DFT results

Calculations on neutral O at an interstitial site in orthorhombic ZrKF5 [Immm, no. 71] (28-atom cell) with HSE06 yield a computed widest band gap in the vicinity of the Fermi level of 6.494 eV and a computed E_gap (HOMO-LUMO) of 6.494 eV. With r2SCAN+D3(BJ)-ATM, we obtain for a neutral Ga vacancy (site 1 of 3) in In5Ga3As8 [Pm] (32-atom cell) a computed widest band gap in the vicinity of the Fermi level of 0.240 eV and a computed E_gap (HOMO-LUMO) of 0.000 eV. Calculations on monoclinic Sn3Ge4Se2Te5 [Cm, no. 8] with HSE06 yield a computed widest band gap in the vicinity of the Fermi level of 0.303 eV and a computed E_gap (HOMO-LUMO) of 0.303 eV. With HSE06, we obtain for In replacing Sn (site 1 of 2) in monoclinic Sn3TiS8 [C2/m, no. 12] (1 in 6) a computed widest band gap in the vicinity of the Fermi level of 0.899 eV and a computed E_gap (HOMO-LUMO) of 0.000 eV. With MS-B86bl, we obtain for a neutral F vacancy defect in monoclinic VZrO4F [C2/m, no. 12] (28-atom cell) a computed widest band gap in the vicinity of the Fermi level of 2.809 eV and a computed E_gap (HOMO-LUMO) of 0.065 eV. Calculations on Lu replacing Ba in rhombohedral RuLaBa2O6 [R-3, no. 148] (1 in 6) with PBE0 (remark: not the ground state; doubtful) yield a computed widest band gap in the vicinity of the Fermi level of 1.139 eV. With HSE06, we obtain for WMo2S5Te [P3m1] a computed widest band gap in the vicinity of the Fermi level of 0.314 eV and a computed E_gap (HOMO-LUMO) of 0.314 eV. Calculations on a neutral Sc vacancy defect (site 2 of 2) in rhombohedral ScLa3O6 [R-3, no. 148] (40-atom cell) with DD-RSH-CAM yield a computed widest band gap in the vicinity of the Fermi level of 4.613 eV, a computed E_gap (HOMO-LUMO) of 1.270 eV, a net spin magnetization integrated over the cell of 3 Bohr magnetons and a largest atomic spin magnetic moment of 0.518 Bohr magnetons.